monoclinic tin tetrahydride (C2/c)
functional: HSE06 with spin-orbit coupling
valley splitting at the valence band maximum (HSE06): 0.000 meV
HSE06 Rashba fraction of the CBM spin texture: 0.00 %
proportion of Rashba-type spin texture at the VB edge calculated with HSE06: 0.00 %

monoclinic tetraphosphorus hexaoxide (P21/m)
functional: HSE06 with spin-orbit coupling
valley splitting at the valence band maximum (HSE06): 0.000 meV
HSE06 Rashba fraction of the CBM spin texture: 0.00 %
proportion of Rashba-type spin texture at the VB edge calculated with HSE06: 0.00 %

triclinic Ag2HgSnTeSe3 (P1)
functional: HSE06 with spin-orbit coupling
valley splitting at the valence band maximum (HSE06): 0.000 meV
direct–fundamental bandgap difference ΔEg in HSE06 with SOC: 0.00 eV